Relaxed structures from a DFT study of interstitial O near the interface of SiO2 on the polar faces of GaN

They can include metastable forms and reference structures, such as a clean host or a free molecule. Learned potentials proposed many of the starting structures, and made any amorphous part.

A periodic cell (Ga158H12N150O147Si66), relaxed in HSE06:
533
Lattice="11.0371 11.4701 0 -11.9201 11.4701 0 0.483 -0.349 25.1699" pbc="T T T"
N 2.313 8.861 0.428
N -3.01 7.209 0.513
N -9.176 8.846 0.453
N -3.464 18.682 0.509
N -6.874 11.105 0.631
N 4.598 11.128 0.618
N -2.088 4.192 0.706
N 3.228 5.738 0.719
N 0.128 6.49 0.721
N -6.064 8.01 0.702
N 5.411 8.019 0.696
N -2.541 15.658 0.706
N 2.783 17.205 0.734
N -0.324 17.951 0.732
N -0.759 9.573 0.83
N 1.458 11.938 0.844
N -5.673 16.352 0.752
N 5.815 16.358 0.759
N -1.212 21.036 0.838
N -1.161 1.196 0.914
N 1.015 3.471 0.858
N -3.749 10.355 0.868
N 7.722 10.362 0.856
N -10.035 11.919 0.873
N -1.605 12.665 0.917
N -4.723 13.397 0.914
N 6.761 13.405 0.91
N 0.57 14.944 0.861
N -7.809 14.194 0.98
N 3.673 14.2 0.982
Ga -7.404 9.343 1.235
Ga 4.075 9.359 1.221
Ga -3.456 5.44 1.271
Ga 1.889 7.074 1.261
Ga -1.215 7.744 1.256
Ga -4.274 8.548 1.332
Ga 7.198 8.555 1.329
Ga -10.452 10.082 1.337
Ga 1.04 10.095 1.312
Ga -3.909 16.909 1.266
Ga 1.438 18.531 1.278
Ga -1.668 19.208 1.261
Ga -2.496 2.441 1.441
Ga 2.767 4.002 1.443
Ga -0.347 4.749 1.365
Ga 5 6.208 1.375
Ga -5.155 11.585 1.405
Ga 6.321 11.594 1.397
Ga -8.2 12.352 1.356
Ga 3.282 12.362 1.366
Ga -2.943 13.907 1.444
Ga -0.8 16.211 1.373
Ga 4.559 17.674 1.384
Ga 0.566 1.707 1.509
Ga -2.015 10.894 1.503
Ga 9.457 10.896 1.5
Ga 0.126 13.176 1.501
Ga -6.041 14.659 1.536
Ga 5.443 14.663 1.534
Ga 2.322 15.469 1.45
N 1.901 7.055 3.246
N -1.226 7.783 3.244
N -7.39 9.319 3.231
N 4.092 9.326 3.221
N -1.673 19.25 3.249
N -0.33 4.731 3.321
N -3.418 5.502 3.259
N 4.985 6.263 3.314
N -4.289 8.539 3.284
N 7.188 8.542 3.281
N 1.024 10.077 3.276
N -8.243 12.364 3.338
N 3.236 12.367 3.34
N -0.777 16.198 3.327
N -3.864 16.972 3.256
N 4.543 17.73 3.322
N 1.454 18.52 3.258
N 0.578 21.54 3.294
N 0.583 1.683 3.427
N -2.525 2.445 3.393
N 2.766 3.985 3.374
N -2.059 10.851 3.424
N 9.417 10.852 3.422
N -5.168 11.595 3.36
N 6.311 11.598 3.353
N 0.142 13.152 3.421
N -2.97 13.914 3.395
N -6.054 14.667 3.446
N 5.427 14.668 3.446
N 2.323 15.453 3.38
Ga 3.215 5.778 3.948
Ga 0.122 6.53 3.901
Ga -2.97 7.267 3.937
Ga -6.065 8.053 3.928
Ga 5.412 8.056 3.922
Ga -9.132 8.817 3.939
Ga 2.349 8.823 3.928
Ga -0.733 9.546 3.944
Ga -0.325 17.997 3.908
Ga -3.417 18.736 3.938
Ga -1.191 1.176 4.027
Ga 0.999 3.481 3.999
Ga -2.101 4.248 3.963
Ga -5.161 5.004 3.983
Ga -3.841 10.318 3.974
Ga 7.635 10.321 3.972
Ga -6.937 11.083 3.965
Ga 4.544 11.085 3.962
Ga -10.009 11.851 3.968
Ga 1.469 11.852 3.966
Ga -1.632 12.647 4.025
Ga -4.731 13.376 4.015
Ga 6.751 13.378 4.013
Ga -7.839 14.154 4.005
Ga 3.642 14.157 4.007
Ga 0.555 14.949 4
Ga -2.55 15.717 3.966
Ga -5.607 16.474 3.981
Ga 2.773 17.246 3.954
Ga -1.182 21.014 3.952
N 0.996 3.467 5.928
N -2.108 4.25 5.913
N -5.175 5.007 5.928
N 3.227 5.768 5.893
N 0.126 6.526 5.873
N -2.973 7.28 5.899
N -6.055 8.053 5.898
N 5.423 8.054 5.894
N -9.131 8.83 5.898
N 2.349 8.833 5.889
N -0.731 9.56 5.896
N -3.844 10.325 5.927
N 7.634 10.326 5.926
N -6.936 11.091 5.927
N 4.544 11.094 5.924
N -10.028 11.853 5.921
N 1.451 11.855 5.917
N -4.749 13.39 5.949
N 6.732 13.39 5.947
N 0.552 14.937 5.929
N -2.554 15.721 5.915
N -5.619 16.478 5.927
N 2.784 17.237 5.898
N -0.319 17.996 5.879
N -3.418 18.75 5.9
N -1.176 21.029 5.903
N -1.636 12.638 5.97
N 9.843 12.637 5.972
N -7.846 14.167 5.954
N 3.634 14.168 5.955
Ga -0.332 4.736 6.528
Ga 1.904 7.042 6.499
Ga -1.208 7.794 6.531
Ga -2.064 10.822 6.539
Ga 9.412 10.822 6.544
Ga -2.984 13.927 6.535
Ga 8.497 13.927 6.535
Ga -0.777 16.206 6.529
Ga 1.461 18.511 6.506
Ga -1.654 19.263 6.537
Ga 0.594 1.676 6.564
Ga 2.748 3.999 6.554
Ga -3.426 5.513 6.588
Ga 4.981 6.276 6.569
Ga -4.292 8.549 6.566
Ga 7.185 8.55 6.567
Ga -7.369 9.312 6.573
Ga 4.111 9.315 6.568
Ga 1.014 10.084 6.569
Ga -5.167 11.602 6.564
Ga 6.313 11.603 6.565
Ga -8.272 12.366 6.554
Ga 3.208 12.367 6.552
Ga 0.151 13.146 6.562
Ga -6.066 14.692 6.555
Ga 5.415 14.691 6.553
Ga 2.305 15.468 6.554
Ga -3.872 16.984 6.592
Ga 4.54 17.745 6.57
Ga 0.571 21.554 6.574
N 1.924 7.048 8.425
N 1.481 18.517 8.432
N 0.605 1.671 8.52
N 2.714 4.014 8.494
N -0.341 4.718 8.471
N 4.984 6.277 8.532
N -1.218 7.801 8.484
N -4.284 8.558 8.529
N 7.194 8.56 8.531
N -7.356 9.315 8.547
N 4.124 9.319 8.543
N 1.012 10.095 8.543
N -2.046 10.813 8.488
N 9.431 10.812 8.492
N -5.16 11.611 8.519
N 6.32 11.611 8.52
N -8.281 12.374 8.504
N 3.198 12.374 8.502
N 0.161 13.142 8.517
N -3.003 13.928 8.461
N 8.477 13.928 8.461
N -6.081 14.705 8.502
N 5.399 14.702 8.499
N 2.271 15.483 8.494
N -0.786 16.188 8.472
N 4.543 17.743 8.532
N -1.663 19.27 8.49
N 0.57 21.564 8.549
N -3.449 5.511 8.55
N -3.896 16.983 8.556
Ga 0.156 6.523 8.994
Ga -1.656 12.646 9.005
Ga 9.825 12.646 9.007
Ga -0.289 17.992 8.997
Ga -2.109 4.225 9.123
Ga 2.33 8.798 9.13
Ga -6.937 11.134 9.116
Ga 4.543 11.136 9.116
Ga -4.761 13.423 9.121
Ga 6.72 13.421 9.122
Ga -7.875 14.201 9.058
Ga 3.605 14.202 9.054
Ga -2.554 15.695 9.124
Ga 1.887 20.267 9.138
Ga 0.972 3.462 9.182
Ga 3.209 5.777 9.17
Ga -2.969 7.285 9.188
Ga -6.02 8.026 9.198
Ga 5.458 8.03 9.199
Ga -0.734 9.546 9.197
Ga -3.807 10.343 9.154
Ga 7.67 10.344 9.161
Ga -10.017 11.868 9.223
Ga 1.461 11.87 9.216
Ga 0.529 14.933 9.18
Ga -5.665 16.46 9.242
Ga 5.82 16.457 9.234
Ga 2.768 17.245 9.172
Ga -3.415 18.757 9.195
Ga -1.177 21.016 9.203
N 0.217 6.526 10.859
N -1.693 12.66 10.88
N 9.789 12.66 10.881
N -7.939 14.233 10.942
N 3.54 14.236 10.937
N -0.228 17.996 10.862
N -2.127 4.213 11.061
N 3.218 5.775 11.092
N 2.369 8.808 11.075
N -3.74 10.375 11.099
N 7.738 10.375 11.107
N -6.95 11.153 11.095
N 4.53 11.158 11.1
N -4.802 13.434 11.069
N 6.679 13.433 11.068
N -2.574 15.685 11.061
N 2.779 17.24 11.095
N 1.927 20.275 11.086
N 0.892 3.435 11.205
N -2.972 7.275 11.163
N -5.998 8.055 11.216
N 5.479 8.062 11.216
N -0.693 9.493 11.237
N 0.446 14.906 11.202
N 5.771 16.431 11.246
N -3.419 18.747 11.172
N -1.135 20.962 11.243
N -9.995 11.88 11.277
N 1.482 11.886 11.266
N -5.72 16.437 11.263
Ga -7.354 9.344 11.457
Ga 4.122 9.349 11.458
Ga -0.381 4.849 11.598
Ga -3.005 13.892 11.648
Ga 8.476 13.891 11.648
Ga -0.827 16.32 11.598
Ga 0.43 1.578 11.696
Ga -1.136 7.602 11.657
Ga -1.945 10.915 11.662
Ga 9.536 10.916 11.665
Ga -5.127 11.635 11.676
Ga 6.354 11.638 11.688
Ga -8.177 12.52 11.726
Ga 3.299 12.524 11.716
Ga -0.015 13.05 11.689
Ga -6.209 14.593 11.718
Ga 5.273 14.596 11.714
Ga -1.58 19.072 11.661
Ga 2.711 4.006 11.779
Ga -3.463 5.456 11.762
Ga 1.887 7.01 11.771
Ga 2.267 15.473 11.779
Ga -3.911 16.927 11.766
Ga 1.445 18.474 11.773
Ga -4.21 8.625 11.863
Ga 7.264 8.63 11.877
Ga 1.092 10.044 11.895
Ga 4.466 17.742 11.95
Ga 0.65 21.509 11.914
Ga 4.892 6.289 11.961
O -0.859 6.054 13.047
O -1.309 17.526 13.048
O -0.961 11.821 13.166
O 10.526 11.826 13.166
O -7.049 13.507 13.196
O 4.438 13.548 13.197
H 2.735 3.96 13.309
H 1.667 6.964 13.286
H 2.271 15.404 13.309
H 1.217 18.41 13.285
O -5.276 11.32 13.416
O 6.211 11.33 13.43
O -2.972 13.486 13.413
O 8.505 13.477 13.411
O -3.301 5.331 13.553
O -4.062 8.96 13.65
O 1.494 9.807 13.634
O -3.745 16.777 13.556
O 7.393 8.96 13.668
O -10.013 9.782 13.661
O 4.691 6.509 13.776
O 4.333 17.853 13.774
Si -1.882 5.598 14.239
Si -2.095 12.42 14.233
Si 9.388 12.418 14.233
Si -2.328 17.061 14.24
Si -4.4 10.374 14.367
Si 7.08 10.382 14.386
O -2.984 11.145 14.713
O 8.513 11.133 14.712
Si -6.984 13.875 14.802
Si 4.508 13.919 14.801
Si -9.108 9.49 14.944
O 3.593 10.608 14.939
O -5.901 15.105 14.867
O 5.601 15.134 14.883
O 2.694 19.541 14.899
O -1.353 4.27 14.963
Si 2.35 9.555 14.956
O -7.939 10.625 14.974
O -1.777 15.743 14.964
Si 3.852 6.714 15.142
O 2.985 8.075 15.053
Si 3.472 18.142 15.108
O 2.822 5.46 15.346
O -1.861 6.847 15.269
O -8.441 14.354 15.302
O 3.053 14.391 15.322
O 2.363 16.955 15.317
O -2.328 18.308 15.272
O -0.908 1.697 15.454
O -1.347 13.169 15.452
O 0.96 3.508 15.661
O -5.367 10.237 15.669
O 6.13 10.28 15.707
O -6.517 12.652 15.743
O 4.974 12.686 15.72
O 0.525 14.979 15.704
Si -0.603 3.22 15.928
Si 2.476 3.994 15.923
Si -1.045 14.689 15.937
Si 2.039 15.496 15.931
O -4.113 5.874 16.034
Si -6.732 11.054 15.97
Si 4.753 11.096 15.964
O -4.598 17.344 16.008
Si -5.185 15.815 16.14
Si 6.327 15.817 16.165
O 1.463 9.835 16.265
O 1.076 21.023 16.3
Si -2.962 6.981 16.431
Si -3.44 18.434 16.424
O -6.707 6.794 16.519
O 4.759 6.835 16.522
O -3.267 8.567 16.635
O 8.168 8.542 16.655
O -4.049 14.814 16.684
O 7.45 14.797 16.701
O -1.065 10.112 16.82
O -1.431 21.327 16.849
O -6.342 15.948 17.269
O 5.177 15.94 17.303
O -1.145 3.356 17.464
O 2.605 4.015 17.509
Si -2.505 9.739 17.468
Si 9.011 9.661 17.487
Si 0.419 9.923 17.459
O -7.181 10.707 17.484
O 4.246 10.836 17.477
O -1.612 14.827 17.466
O 2.187 15.583 17.514
Si 0.036 21.043 17.505
O -3.468 11.017 17.67
O 8.119 10.995 17.683
Si 5.224 5.968 17.825
Si 4.814 17.431 17.844
O -2.381 6.517 17.864
O -2.862 17.953 17.855
Si -2.672 3.229 18.042
Si -3.147 14.707 18.031
O 0.426 8.57 18.341
O 0.074 19.618 18.297
O -10.59 10.775 18.523
O 0.826 11.144 18.456
O 1.034 6.156 18.631
O 6.544 6.449 18.678
O -4.896 6.459 18.678
O -3.431 13.334 18.806
O 8.103 13.318 18.821
Si 2.868 4.66 18.936
O 3.989 5.821 18.854
Si 2.305 16.34 18.914
O 3.6 17.32 18.898
Si -3.361 6.003 19.049
O 9.371 9.213 19.007
O -2.138 9.291 18.986
Si -7.015 11.13 19.035
Si 4.443 11.288 19.019
Si -3.95 11.824 18.999
Si 7.574 11.806 18.992
Si -3.842 17.462 19.05
O -3.13 4.397 19.078
O -3.61 15.858 19.082
O -5.523 11.696 19.207
O 5.986 11.733 19.161
O 0.994 17.245 19.201
O -7.965 12.393 19.327
O 3.541 12.607 19.311
Si 0.848 7.546 19.496
O 1.478 5.207 19.635
Si 0.509 18.738 19.59
O 3.314 3.47 19.877
O -7.396 9.866 19.998
O 4.04 10.017 19.97
O 2.502 15.137 19.953
O 2.247 8.012 20.148
Si -10.703 11.316 20.051
Si 0.744 11.425 20.057
O 1.647 1.398 20.262
O 8.185 11.118 20.333
O -3.31 11.178 20.34
Si -8.731 13.412 20.306
Si 2.726 13.591 20.322
O 1.765 19.47 20.282
O -2.903 6.658 20.442
Si 9.441 10.111 20.36
Si -2.062 10.169 20.352
O 1.24 12.919 20.425
O -3.383 18.114 20.444
O -0.773 11.126 20.51
O 10.734 11.063 20.515
O -0.294 7.305 20.627
O -0.748 18.574 20.619
Si -8.601 9.309 20.945
Si 2.859 9.336 20.864
O 1.666 10.422 20.915
O -9.722 10.473 21.015
Si -1.762 7.436 21.285
Si -2.197 18.831 21.28
O -2.099 9.011 21.463
O -2.466 20.419 21.467
O -8.01 13.517 21.735
O 3.609 13.714 21.664
O 3.217 8.886 22.389
O -6.531 11.463 22.37
O 4.907 11.522 22.366
O -8.244 8.893 22.479
O -1.837 6.794 22.795
Si 4.422 12.972 22.823
O -2.298 18.223 22.802
Si -7.074 12.88 22.852
O -5.749 8.934 23.418
O 5.698 8.965 23.429
O 4.935 4.486 23.498
O -0.422 4.628 23.548
O 1.13 7.661 23.524
O 4.49 15.937 23.529
O -0.872 16.075 23.547
O 0.683 19.099 23.534
O -1.659 2.245 23.619
O -3.098 4.425 23.648
O 2.339 5.04 23.568
O -5.89 13.696 23.599
O -2.123 13.699 23.625
O 5.637 13.716 23.599
O -3.562 15.868 23.643
O 1.896 16.496 23.584
O -4.5 6.551 23.669
O 6.968 6.571 23.662
Si 2.316 8.7 23.748
O 0.683 12.646 23.747
O 1.147 1.171 23.756
O 4.271 6.916 23.81
O 8.308 8.643 23.839
O 1.725 10.22 23.838
Ga -5.853 10.664 23.82
Ga 5.609 10.707 23.798
O 9.915 10.655 23.846
O -4.118 11.216 23.841
O 7.353 11.224 23.821
O 3.838 18.368 23.824
Si 1.85 20.149 23.798
Ga 0.783 5.908 23.926
Si -2.948 7.047 23.944
O -3.172 8.632 23.86
O -9.835 10.177 23.886
O -1.557 10.64 23.854
O 3.258 12.562 23.947
Ga 0.332 17.352 23.943
Si -3.401 18.528 23.941
O -8.182 12.428 24.015
Ga -5.318 15.461 23.972
Ga 6.179 15.485 23.98
Ga -0.605 0.895 24.109
Si -1.67 3.78 24.053
Si 3.787 5.383 24.092
Si -5.738 7.541 24.105
Si 5.731 7.562 24.098
Ga -1.059 12.356 24.112
Si -2.129 15.236 24.052
Si 3.343 16.841 24.11
Si -3.021 10.161 24.271
Si 8.45 10.172 24.26
Si -9.598 11.717 24.287
Si 1.897 11.763 24.258
H 1.511 3.064 25.007
H -0.339 9.345 24.985
H 1.067 14.543 25.009
H -0.778 20.81 24.994
H -4.272 13.01 25.06
H 7.207 13.023 25.056
H -7.241 13.864 25.136
H 4.23 13.871 25.138
